First-principles data

At the Boltzmann equation in r2SCAN, with Si's mass set to 128 level, Be2SiO4 [R-3] (temperature: 300, mass of: Si, mass: 128.0) shows a directionally averaged κ_L at 300 K from the r2SCAN phonon BTE with one element's mass altered of 46.09 W/(m·K), a largest eigenvalue of κ_lat (r2SCAN, phonon BTE, T = 300 K, one element's mass altered) of 55.92 W/(m·K), a lattice thermal conductivity along the least conductive direction at 300 K (BTE, r2SCAN, one element's atomic mass modified) of 41.18 W/(m·K), a ratio of maximum to minimum directional lattice thermal conductivity at 300 K from the Boltzmann transport equation with r2SCAN and an altered atomic mass for one element of 1.36, an orientationally averaged lattice thermal conductivity κ_l at 300 K with monoisotopic elements and mass substitution on one species (Peierls–Boltzmann equation, r2SCAN) of 47.86 W/(m·K) and a mean relative phonon linewidth at 300 K (BTE, r2SCAN, one element's mass changed) of 0.37 %.
According to Boltzmann equation in r2SCAN, with O's mass set to 160, ScAlCO [R-3m] (temperature: 300, mass of: O, mass: 160.0) has a directionally averaged κ_L at 300 K from the r2SCAN phonon BTE with one element's mass altered of 12.17 W/(m·K), a largest eigenvalue of κ_lat (r2SCAN, phonon BTE, T = 300 K, one element's mass altered) of 13.57 W/(m·K), a lattice thermal conductivity along the least conductive direction at 300 K (BTE, r2SCAN, one element's atomic mass modified) of 9.37 W/(m·K), a ratio of maximum to minimum directional lattice thermal conductivity at 300 K from the Boltzmann transport equation with r2SCAN and an altered atomic mass for one element of 1.45, an orientationally averaged lattice thermal conductivity κ_l at 300 K with monoisotopic elements and mass substitution on one species (Peierls–Boltzmann equation, r2SCAN) of 12.19 W/(m·K) and a mean relative phonon linewidth at 300 K (BTE, r2SCAN, one element's mass changed) of 1.95 %.
At the Boltzmann equation in r2SCAN+rVV10, with S's mass set to 79 level, CdInAsS [R3m] (temperature: 300, mass of: S, mass: 79.0) shows a directionally averaged κ_L at 300 K from the r2SCAN phonon BTE with one element's mass altered of 8.93 W/(m·K), a largest eigenvalue of κ_lat (r2SCAN, phonon BTE, T = 300 K, one element's mass altered) of 9.29 W/(m·K), a lattice thermal conductivity along the least conductive direction at 300 K (BTE, r2SCAN, one element's atomic mass modified) of 8.75 W/(m·K), a ratio of maximum to minimum directional lattice thermal conductivity at 300 K from the Boltzmann transport equation with r2SCAN and an altered atomic mass for one element of 1.06, an orientationally averaged lattice thermal conductivity κ_l at 300 K with monoisotopic elements and mass substitution on one species (Peierls–Boltzmann equation, r2SCAN) of 9.01 W/(m·K) and a mean relative phonon linewidth at 300 K (BTE, r2SCAN, one element's mass changed) of 1.69 %.
At the Boltzmann equation in r2SCAN+rVV10, with Ge's mass set to 12 level, Ge2Te3 [P-31m] (temperature: 300, mass of: Ge, mass: 12.0) (remark: without scattering by electrons) shows a directionally averaged κ_L at 300 K from the r2SCAN phonon BTE with one element's mass altered of 3.09 W/(m·K), a largest eigenvalue of κ_lat (r2SCAN, phonon BTE, T = 300 K, one element's mass altered) of 3.94 W/(m·K), a lattice thermal conductivity along the least conductive direction at 300 K (BTE, r2SCAN, one element's atomic mass modified) of 1.39 W/(m·K), a ratio of maximum to minimum directional lattice thermal conductivity at 300 K from the Boltzmann transport equation with r2SCAN and an altered atomic mass for one element of 2.84, an orientationally averaged lattice thermal conductivity κ_l at 300 K with monoisotopic elements and mass substitution on one species (Peierls–Boltzmann equation, r2SCAN) of 3.16 W/(m·K) and a r2SCAN phonon thermal conductivity in the a direction at 300 K from Boltzmann transport theory with one element's mass artificially altered of 3.94 W/(m·K).
At the Boltzmann equation in r2SCAN+rVV10, with Ge's mass set to 28.1 level, Al2GeTe [I-42d] (temperature: 300, mass of: Ge, mass: 28.1) shows a directionally averaged κ_L at 300 K from the r2SCAN phonon BTE with one element's mass altered of 16.01 W/(m·K), a largest eigenvalue of κ_lat (r2SCAN, phonon BTE, T = 300 K, one element's mass altered) of 16.64 W/(m·K), a lattice thermal conductivity along the least conductive direction at 300 K (BTE, r2SCAN, one element's atomic mass modified) of 14.74 W/(m·K), a ratio of maximum to minimum directional lattice thermal conductivity at 300 K from the Boltzmann transport equation with r2SCAN and an altered atomic mass for one element of 1.13, an orientationally averaged lattice thermal conductivity κ_l at 300 K with monoisotopic elements and mass substitution on one species (Peierls–Boltzmann equation, r2SCAN) of 16.88 W/(m·K) and a mean relative phonon linewidth at 300 K (BTE, r2SCAN, one element's mass changed) of 0.67 %.
According to Boltzmann equation in r2SCAN, with Ag's mass set to 27, 2H delafossite AgAlO2 (temperature: 300, mass of: Ag, mass: 27.0) has a directionally averaged κ_L at 300 K from the r2SCAN phonon BTE with one element's mass altered of 50.79 W/(m·K), a largest eigenvalue of κ_lat (r2SCAN, phonon BTE, T = 300 K, one element's mass altered) of 52.48 W/(m·K), a lattice thermal conductivity along the least conductive direction at 300 K (BTE, r2SCAN, one element's atomic mass modified) of 47.41 W/(m·K), a ratio of maximum to minimum directional lattice thermal conductivity at 300 K from the Boltzmann transport equation with r2SCAN and an altered atomic mass for one element of 1.11, an orientationally averaged lattice thermal conductivity κ_l at 300 K with monoisotopic elements and mass substitution on one species (Peierls–Boltzmann equation, r2SCAN) of 51.17 W/(m·K) and a mean relative phonon linewidth at 300 K (BTE, r2SCAN, one element's mass changed) of 0.76 %.
According to Boltzmann equation in r2SCAN, with P's mass set to 74.9, Mg2SnSiP4 [I-4] (temperature: 300, mass of: P, mass: 74.9) has a directionally averaged κ_L at 300 K from the r2SCAN phonon BTE with one element's mass altered of 17.49 W/(m·K), a largest eigenvalue of κ_lat (r2SCAN, phonon BTE, T = 300 K, one element's mass altered) of 17.81 W/(m·K), a lattice thermal conductivity along the least conductive direction at 300 K (BTE, r2SCAN, one element's atomic mass modified) of 17.33 W/(m·K), a ratio of maximum to minimum directional lattice thermal conductivity at 300 K from the Boltzmann transport equation with r2SCAN and an altered atomic mass for one element of 1.03, an orientationally averaged lattice thermal conductivity κ_l at 300 K with monoisotopic elements and mass substitution on one species (Peierls–Boltzmann equation, r2SCAN) of 17.93 W/(m·K) and a mean relative phonon linewidth at 300 K (BTE, r2SCAN, one element's mass changed) of 0.50 %.
According to Boltzmann equation in r2SCAN, with O's mass set to 64, MgSn2O3 [Pnma] (temperature: 300, mass of: O, mass: 64.0) has a directionally averaged κ_L at 300 K from the r2SCAN phonon BTE with one element's mass altered of 2.84 W/(m·K), a largest eigenvalue of κ_lat (r2SCAN, phonon BTE, T = 300 K, one element's mass altered) of 4.20 W/(m·K), a lattice thermal conductivity along the least conductive direction at 300 K (BTE, r2SCAN, one element's atomic mass modified) of 2.06 W/(m·K), a ratio of maximum to minimum directional lattice thermal conductivity at 300 K from the Boltzmann transport equation with r2SCAN and an altered atomic mass for one element of 2.04, an orientationally averaged lattice thermal conductivity κ_l at 300 K with monoisotopic elements and mass substitution on one species (Peierls–Boltzmann equation, r2SCAN) of 2.86 W/(m·K) and a mean relative phonon linewidth at 300 K (BTE, r2SCAN, one element's mass changed) of 3.02 %.
At the Boltzmann equation in r2SCAN, with Ba's mass set to 28.1 level, BaRh2Si9 [C2/c] (temperature: 300, mass of: Ba, mass: 28.1) shows a directionally averaged κ_L at 300 K from the r2SCAN phonon BTE with one element's mass altered of 7.44 W/(m·K), a largest eigenvalue of κ_lat (r2SCAN, phonon BTE, T = 300 K, one element's mass altered) of 9.28 W/(m·K), a lattice thermal conductivity along the least conductive direction at 300 K (BTE, r2SCAN, one element's atomic mass modified) of 5.15 W/(m·K), a ratio of maximum to minimum directional lattice thermal conductivity at 300 K from the Boltzmann transport equation with r2SCAN and an altered atomic mass for one element of 1.80, an orientationally averaged lattice thermal conductivity κ_l at 300 K with monoisotopic elements and mass substitution on one species (Peierls–Boltzmann equation, r2SCAN) of 7.47 W/(m·K) and a mean relative phonon linewidth at 300 K (BTE, r2SCAN, one element's mass changed) of 0.81 %.
According to Boltzmann equation in r2SCAN, with Li's mass set to 39.1, KLiTe [P4/nmm] (temperature: 300, mass of: Li, mass: 39.1) has a directionally averaged κ_L at 300 K from the r2SCAN phonon BTE with one element's mass altered of 1.65 W/(m·K), a largest eigenvalue of κ_lat (r2SCAN, phonon BTE, T = 300 K, one element's mass altered) of 1.91 W/(m·K), a lattice thermal conductivity along the least conductive direction at 300 K (BTE, r2SCAN, one element's atomic mass modified) of 1.14 W/(m·K), a ratio of maximum to minimum directional lattice thermal conductivity at 300 K from the Boltzmann transport equation with r2SCAN and an altered atomic mass for one element of 1.66, an orientationally averaged lattice thermal conductivity κ_l at 300 K with monoisotopic elements and mass substitution on one species (Peierls–Boltzmann equation, r2SCAN) of 1.68 W/(m·K) and a mean relative phonon linewidth at 300 K (BTE, r2SCAN, one element's mass changed) of 1.94 %.
According to Boltzmann equation in r2SCAN, with Cd's mass set to 28.1, chalcopyrite CdSiAs2 [I-42d] (temperature: 300, mass of: Cd, mass: 28.1) has a directionally averaged κ_L at 300 K from the r2SCAN phonon BTE with one element's mass altered of 15.78 W/(m·K), a largest eigenvalue of κ_lat (r2SCAN, phonon BTE, T = 300 K, one element's mass altered) of 16.56 W/(m·K), a lattice thermal conductivity along the least conductive direction at 300 K (BTE, r2SCAN, one element's atomic mass modified) of 14.22 W/(m·K), a ratio of maximum to minimum directional lattice thermal conductivity at 300 K from the Boltzmann transport equation with r2SCAN and an altered atomic mass for one element of 1.16, an orientationally averaged lattice thermal conductivity κ_l at 300 K with monoisotopic elements and mass substitution on one species (Peierls–Boltzmann equation, r2SCAN) of 15.88 W/(m·K) and a mean relative phonon linewidth at 300 K (BTE, r2SCAN, one element's mass changed) of 0.71 %.
At the Boltzmann equation in r2SCAN+rVV10, with Mg's mass set to 65.4 level, MgZn2Se3 [Cc] (temperature: 300, mass of: Mg, mass: 65.4) shows a directionally averaged κ_L at 300 K from the r2SCAN phonon BTE with one element's mass altered of 12.00 W/(m·K), a largest eigenvalue of κ_lat (r2SCAN, phonon BTE, T = 300 K, one element's mass altered) of 12.69 W/(m·K), a lattice thermal conductivity along the least conductive direction at 300 K (BTE, r2SCAN, one element's atomic mass modified) of 11.51 W/(m·K), a ratio of maximum to minimum directional lattice thermal conductivity at 300 K from the Boltzmann transport equation with r2SCAN and an altered atomic mass for one element of 1.10, an orientationally averaged lattice thermal conductivity κ_l at 300 K with monoisotopic elements and mass substitution on one species (Peierls–Boltzmann equation, r2SCAN) of 12.42 W/(m·K) and a mean relative phonon linewidth at 300 K (BTE, r2SCAN, one element's mass changed) of 1.05 %.
At the Boltzmann equation in r2SCAN, with Li's mass set to 1 level, Li2SrSiTe4 [I-42m] (temperature: 300, mass of: Li, mass: 1.0) shows a directionally averaged κ_L at 300 K from the r2SCAN phonon BTE with one element's mass altered of 1.43 W/(m·K), a largest eigenvalue of κ_lat (r2SCAN, phonon BTE, T = 300 K, one element's mass altered) of 1.58 W/(m·K), a lattice thermal conductivity along the least conductive direction at 300 K (BTE, r2SCAN, one element's atomic mass modified) of 1.12 W/(m·K), a ratio of maximum to minimum directional lattice thermal conductivity at 300 K from the Boltzmann transport equation with r2SCAN and an altered atomic mass for one element of 1.41, an orientationally averaged lattice thermal conductivity κ_l at 300 K with monoisotopic elements and mass substitution on one species (Peierls–Boltzmann equation, r2SCAN) of 1.47 W/(m·K) and a mean relative phonon linewidth at 300 K (BTE, r2SCAN, one element's mass changed) of 2.92 %.
According to Boltzmann equation in r2SCAN, with Zn's mass set to 9, ZnBe3Te4 [I-42m] (temperature: 300, mass of: Zn, mass: 9.0) has a directionally averaged κ_L at 300 K from the r2SCAN phonon BTE with one element's mass altered of 40.43 W/(m·K), a largest eigenvalue of κ_lat (r2SCAN, phonon BTE, T = 300 K, one element's mass altered) of 41.48 W/(m·K), a lattice thermal conductivity along the least conductive direction at 300 K (BTE, r2SCAN, one element's atomic mass modified) of 38.32 W/(m·K), a ratio of maximum to minimum directional lattice thermal conductivity at 300 K from the Boltzmann transport equation with r2SCAN and an altered atomic mass for one element of 1.08, an orientationally averaged lattice thermal conductivity κ_l at 300 K with monoisotopic elements and mass substitution on one species (Peierls–Boltzmann equation, r2SCAN) of 56.90 W/(m·K) and a mean relative phonon linewidth at 300 K (BTE, r2SCAN, one element's mass changed) of 0.38 %.